DFT results

[r2SCAN] Ba6Sr3Pd (space group R-3m): volume = 58.2 Å³/atom